Calculated properties

DFT-HSE06 gives S on O's site next to Ti on Hf's site in monoclinic HfO2 (P21/c) (charge +1, spin 1/2, on the O site with 3 Hf at a mean 2.08 Å, about C1 symmetry) (remark: this charge is never the stable one) a sum of Hf atomic spin populations of 0.03 electrons, a sum of O atomic spin populations of 0.45 electrons, a sum of S atomic spin populations of 0.51 electrons and a sum of Ti atomic spin populations of 0.01 electrons.
r²SCAN on HSE06 geometries predicts that the point defect Mn(Hf) in zircon-type HfSiO4 (q = +1, S = 2, approx. Cs point group) (remark: the ground state is unsure) has a sum of Hf atomic spin populations of -0.01 electrons, a sum of Mn atomic spin populations of 2.95 electrons, a sum of O atomic spin populations of 1.06 electrons and a sum of Si atomic spin populations of 0.00 electrons.
r²SCAN on HSE06 geometries predicts that La(Hf)-Sc(Hf) in ordered Hf0.5Zr0.5O2 (Pc, no. 7) (polar orthorhombic, layer-by-layer Hf/Zr ordering on (001), defect charge -1, total spin 1/2, defect point group ≈ C1) (remark: this charge is never the stable one) has a sum of Hf atomic spin populations of -0.01 electrons, a sum of La atomic spin populations of 0.03 electrons, a sum of O atomic spin populations of 0.99 electrons, a sum of Sc atomic spin populations of -0.01 electrons and a sum of Zr atomic spin populations of -0.01 electrons.
r²SCAN on HSE06 geometries predicts that Hf on Zr's site next to Ta on Zr's site in monoclinic ZrO2 (P21/c) (charge 0, spin 1/2, about C1 symmetry) has a sum of Hf atomic spin populations of 0.00 electrons, a sum of O atomic spin populations of 0.24 electrons, a sum of Ta atomic spin populations of 0.59 electrons and a sum of Zr atomic spin populations of 0.16 electrons.